First-principles data

SrIn2SnBr6 (space group R3) / r2SCAN+rVV10 shifted to the HSE06 gap / RI (long-wavelength limit) 2.09 / ion-clamped dielectric constant 4.36 / optical constant n at 589 nm 2.20 / double refraction at long wavelengths 0.050 / birefringence value (Δn) at λ = 589 nm 0.052 / V$_{d}$ 13
triclinic C$_{30}$H$_{30}$Gd$_{2}$N$_{2}$O$_{16}$ (space group P-1, #2) / r2SCAN+rVV10 shifted to the HSE06 gap / RI (long-wavelength limit) 1.72 / ion-clamped dielectric constant 2.95 / optical constant n at 589 nm 1.76 / double refraction at long wavelengths 0.057 / birefringence value (Δn) at λ = 589 nm 0.064 / V$_{d}$ 25
CsIn2NpBr6 (space group R3) / r2SCAN+rVV10 shifted to the HSE06 gap / RI (long-wavelength limit) 1.88 / ion-clamped dielectric constant 3.54 / optical constant n at 589 nm 1.93 / double refraction at long wavelengths 0.004 / birefringence value (Δn) at λ = 589 nm 0.003 / V$_{d}$ 24
K3EuSi2O7 (space group P63/mmc) / r2SCAN shifted to the HSE06 gap / RI (long-wavelength limit) 1.57 / ion-clamped dielectric constant 2.48 / optical constant n at 589 nm 1.59 / double refraction at long wavelengths 0.007 / birefringence value (Δn) at λ = 589 nm 0.007 / V$_{d}$ 43; vs lab value: K3EuSi2O7 (type A): refractive index = 1.709 (single crystal, along c)
orthorhombic lithium copper fluoride Li$_{2}$CuF$_{6}$ (space group Pnnm, #58) / r2SCAN shifted to the HSE06 gap / RI (long-wavelength limit) 1.83 / ion-clamped dielectric constant 3.34 / optical constant n at 589 nm 1.98 / double refraction at long wavelengths 0.150 / birefringence value (Δn) at λ = 589 nm 0.217 / energy at which direct absorption first reaches 1 per micrometre 2.25 eV
Ni2In-type SrF2 (space group P63/mmc) / r2SCAN shifted to the HSE06 gap / RI (long-wavelength limit) 1.53 / ion-clamped dielectric constant 2.35 / optical constant n at 589 nm 1.54 / double refraction at long wavelengths 0.031 / birefringence value (Δn) at λ = 589 nm 0.032 / V$_{d}$ 100; vs lab value: SrF2 (Fm-3m): refractive index = 1.5 (at 200 nm); SrF2 (fluorite, Fm-3m): electronic permittivity = 2.07 (80 K)
monoclinic potassium americium oxide KAmO$_{4}$ (space group C2/c, #15) / r2SCAN shifted to the HSE06 gap / RI (long-wavelength limit) 2.46 / ion-clamped dielectric constant 6.06 / optical constant n at 589 nm 2.77 / double refraction at long wavelengths 0.371 / birefringence value (Δn) at λ = 589 nm 0.633 / energy at which direct absorption first reaches 1 per micrometre 1.43 eV
rhombohedral Pb$_{2}$PoI$_{2}$ (space group R-3m, #166) / r2SCAN+rVV10 shifted to the HSE06 gap / RI (long-wavelength limit) 3.24 / ion-clamped dielectric constant 10.5 / optical constant n at 589 nm 4.12 / double refraction at long wavelengths 0.099 / birefringence value (Δn) at λ = 589 nm 0.351 / energy at which direct absorption first reaches 1 per micrometre 2.10 eV
orthorhombic calcium chromium nitride Ca$_{3}$CrN$_{4}$ (space group Pmn2$_{1}$, #31) / r2SCAN shifted to the HSE06 gap / RI (long-wavelength limit) 2.38 / ion-clamped dielectric constant 5.67 / optical constant n at 589 nm 2.57 / double refraction at long wavelengths 0.087 / birefringence value (Δn) at λ = 589 nm 0.121 / V$_{d}$ 8.3
Ca2PbMgTe4 (space group P2/m) / r2SCAN shifted to the HSE06 gap + SOC / RI (long-wavelength limit) 2.93 / ion-clamped dielectric constant 8.56 / optical constant n at 589 nm 3.52 / double refraction at long wavelengths 0.069 / birefringence value (Δn) at λ = 589 nm 0.356 / energy at which direct absorption first reaches 1 per micrometre 2.14 eV
orthorhombic cesium cobalt neptunium selenide CsCoNpSe$_{3}$ (space group Cmcm, #63) / r2SCAN+rVV10 shifted to the HSE06 gap / RI (long-wavelength limit) 3.03 / ion-clamped dielectric constant 9.20 / optical constant n at 589 nm 2.57 / double refraction at long wavelengths 1.422 / birefringence value (Δn) at λ = 589 nm 0.746 / energy at which direct absorption first reaches 1 per micrometre 0.84 eV
monoclinic AgBiGe$_{2}$S$_{6}$ (space group C2/c, #15) / r2SCAN shifted to the HSE06 gap / RI (long-wavelength limit) 2.79 / ion-clamped dielectric constant 7.79 / optical constant n at 589 nm 3.27 / double refraction at long wavelengths 0.107 / birefringence value (Δn) at λ = 589 nm 0.198 / energy at which direct absorption first reaches 1 per micrometre 2.15 eV